Computed values

Formula, Case, Theory, Remark, Result
interstitial O in amorphous InGaZnO4 of low density (4.75 g/cm³), "at a site where it rests at charge 0 as a peroxide ion, with O bonded to Ga at 1.89 Å, In at 2.15 Å, and O bonded to Zn at 2.05 Å, In at 2.22 Å", hybrid DFT (HSE06), "a learned potential made the glass; not checked against measurements, and a related check on crystals missed; a single hole may be bound too weakly; one site in one model; includes a lasting rearrangement of the glass; a lower form of another sort isn't counted", effective correlation energy U -1.04 eV
CH₂NH(ads) → CH₂(ads) + NH(ads) on C54-phase TiSi₂(111) with Si termination, -, rev-vdW-DF2, not checked against measurements, reaction energy (each species adsorbed separately) -0.25 eV
amorphous In-Ga-O with In:Ga = 1:2, "Ga atom (bonded to 5 O; to 6 O without the defect; 3.62 Å from the defect) at interstitial H (charge -1; as a hydroxyl; nearest metals Ga at 2.4 Å, In at 2.5 Å, In at 2.8 Å, Ga at 2.9 Å and Ga at 3.0 Å)", LAK on r²SCAN geometries, "such values missed their lab check; a learned potential made the glass; it may ionize in a larger cell; metals trap two of the electrons, and in HSE06 such forms are almost never as stable as charge +1", quadrupole coupling C_Q of ⁷¹Ga -30.1 MHz
the reaction cyclo[C(CHCH)CHCHCHCH]* → cyclo[C(CCH)CHCHCHCH]* + H* on Mo(110), -, harmonic transition-state theory on RPBE//rev-vdW-DF2, -, "log10 of the forward rate constant in s⁻¹ (200 °C) 7.5; log10 of the forward rate constant in s⁻¹ (300 °C) 8.4; log10 of the forward rate constant in s⁻¹ (400 °C) 9.1; log10 of the backward rate constant in s⁻¹ (300 °C, per site at unit coverages) 4.3"